Simulation summary

[PBEsol] monoclinic Al3Ga3InYN8 (space group No. 6): density = 5.141 g cm⁻³, nearest-neighbor distance averaged over all atoms = 1.942 Å, lattice parameter along the a axis = 7.749 Å, unit cell dimension b = 3.257 Å, c-axis length = 7.764 Å, conventional unit-cell parameter β = 92.94 deg
[PBE] monoclinic MnCdO2 (space group No. 8): density = 5.450 g cm⁻³, nearest-neighbor distance averaged over all atoms = 2.081 Å, lattice parameter along the a axis = 12.81 Å, unit cell dimension b = 3.517 Å, c-axis length = 8.353 Å, conventional unit-cell parameter β = 104.5 deg
[r2SCAN] In4GaSb5 (space group Imm2): density = 5.573 g cm⁻³, nearest-neighbor distance averaged over all atoms = 2.768 Å, lattice parameter along the a axis = 4.578 Å, unit cell dimension b = 22.89 Å, c-axis length = 6.469 Å, average distance from Sb to its 4 nearest neighbors = 2.804 Å
[PBEsol] trigonal Al3Tl3P3SbAs2 (space group No. 157): density = 5.657 g cm⁻³, nearest-neighbor distance averaged over all atoms = 2.469 Å, lattice parameter along the a axis = 7.239 Å, c-axis length = 6.847 Å, average distance from As to its 4 nearest neighbors = 2.535 Å, average distance from Sb to its 4 nearest neighbors = 2.715 Å